Computed values

r2SCAN+rVV10 gives Cd substituting for In in InCl (space group Cmcm) (25% Cd) a calculated gap between filled and empty levels of 0.000 eV.
vdW-DF gives the (11-20) surface of NiCo2SiGe (space group P-6m2) (7.6 Å film) (remark: doubtful: it includes the strain energy of another functional's geometry) a surface energy of 1.5 J/m².
RPBE predicts that a (112̄0)-oriented C₂HfSi surface (space group R3m) (t_film = 6.6 Å) has an ionization energy of 3.7 eV.
PBEsol predicts that a (110)-oriented CuSnZn surface (space group Fmmm) (t_film = 6.8 Å) has a calculated band gap of 0.0 eV.
PBE+D3(BJ) gives a neutral sulfur vacancy defect (VS) (site 2 of 3) in Mo₂S₃Se (space group Pmn2₁) (supercell size: 24 atoms) a mean outward shift of the defect site's first shell of neighbours of -0.028 Å and a largest shift of a host atom of 0.046 Å.
PBE gives the (100) surface of WHfO4 (space group Pmn21) (9.1 Å film) a surface energy of 0.9 J/m².
LDA gives a (100)-oriented HInO₂ surface (space group Pmn2₁) (t_film = 9.8 Å) an electron affinity of 5.0 eV.
r2SCAN+D3(BJ) gives MoS₂Se₂W (space group Pm) a formation energy of -0.9 eV per atom.
PBE predicts that Al₂As₂GaP (space group Cm) has a formation energy of -0.5 eV per atom.
PBE gives zinc incorporated on the copper sublattice (ZnCu) in CdCu₂Zr (space group Fm3̄m) (1 out of 16) a lattice constant a of 6.414 Å, a mean distance from the doped site to its 8 nearest neighbours of 2.806 Å and a change in volume per atom of 0.461 %.
MACE-MPA-0 (machine-learned potential) predicts that Ta2NbN3 (space group R32) has a bulk modulus of 407 GPa.
LDA gives a sheet of AgNO2 (space group Imm2) (5 layers) an ionization energy of 6.5 eV.